Computed values

cubic iridium in Fm-3m, [110] tensile deformation with full transverse and shear relaxation by r2SCAN meta-GGA (remark: past the first instability in r2SCAN) → bond length d of the most stretched Ir–Ir pair at a tensile strain of 8.8% 2.956 Å, bond length d of the most stretched Ir–Ir pair at a tensile strain of 10% 2.990 Å, bond length d of the most stretched Ir–Ir pair at a tensile strain of 11.2% 3.023 Å, bond length d of the most stretched Ir–Ir pair at a tensile strain of 12.5% 3.057 Å